Calculated properties

According to r²SCAN, orthorhombic SrCu₅Ga₂ (space group Immm) has a (ρλ)_max (worst transport axis) of 15.6 ×10⁻¹⁶ Ω m².
According to r2SCAN+rVV10, monoclinic TlCuUTe₄ (space group P2₁/m) has a volume per atom of 29.9 A^3/atom.
According to r²SCAN, Ca3YAg4 (space group P4/mmm) has a NN Y–Ag separation of 3.09 Å and a NN Ca–Ag separation of 3.18 Å.
At the r²SCAN level, monoclinic La₈PtAg₂ (space group C2/m) shows a N(EF) of 0.81 per eV per atom.
At the r²SCAN level, tetragonal Ca₂Ni₄RhGe₃ (space group P4̄m2) shows a mean Bader atomic volume of calcium of 12.8 Å3, a mean Bader atomic volume of nickel of 14.8 Å3, a mean Bader atomic volume of rhodium of 19.2 Å3 and a mean Bader atomic volume of germanium of 18.5 Å3.
According to r²SCAN, HfNb8 (space group C2/m) has an interband imaginary permittivity ε″ at 3 eV of 18 and an interband imaginary permittivity ε″ at 5 eV of 17.
According to r²SCAN, tetragonal YPd₆Ge (space group P4/mmm) has an avg. Bader charge (Y) of 1.74 e, an avg. Bader charge (Pd) of -0.37 e and an avg. Bader charge (Ge) of 0.50 e.
At the r²SCAN level, hexagonal TiPo (space group P6₃/mmc) shows an interband imaginary permittivity ε″ at 3 eV of 7.7 and an interband imaginary permittivity ε″ at 5 eV of 13.
According to r²SCAN, orthorhombic Sm₃ReO₇ (space group Amm2) has a mean Bader atomic volume of samarium of 15.3 Å3, a mean Bader atomic volume of rhenium of 10.4 Å3 and a mean Bader atomic volume of oxygen of 13.5 Å3.
At the r²SCAN level, NbPdPt6 (space group Fmmm) shows a mean Bader atomic volume of niobium of 11.7 Å3, a mean Bader atomic volume of palladium of 14.2 Å3 and a mean Bader atomic volume of platinum of 16.2 Å3.
At the r2SCAN+rVV10 level, rhombohedral Rb₄Np₃PuSe₈ (space group R3̄m) shows a ΔHf of -1.81 eV atom⁻¹.
At the r2SCAN+U level, monoclinic Ti₂V₂O₇ (space group C2/m) shows a CBM effective mass of 7.40 m_0.
According to r²SCAN, tetragonal SrMg₈Ga₄ (space group I4/mmm) has a ΔHf of -0.18 eV atom⁻¹.
At the r2SCAN+U level, triclinic Li₃FeRhO₅ (space group P1̄) shows a Néel transition temperature of 75 K, a MFA critical temperature Tc of 169 K, a Curie–Weiss temperature of 2.3 K, a spin-wave bandwidth of 135 meV, a spin-wave velocity along the fastest direction of 4.8 km/s and a smallest spin wave velocity of 1.6 km/s.
At the r²SCAN level, hexagonal Na₅Pu₃O₁₂ (space group P6̄2m) shows a spontaneous magnetization of 0.21 T and a spin polarisation at the Fermi level of 100 %.
At the r2SCAN+rVV10 level, C5H11Cl2O3V (space group P-1) shows a mean Bader atomic volume of vanadium of 7.3 Å3, a mean Bader atomic volume of hydrogen of 6.2 Å3, a mean Bader atomic volume of carbon of 8.2 Å3, a mean Bader atomic volume of oxygen of 13.8 Å3 and a mean Bader atomic volume of chlorine of 28.5 Å3.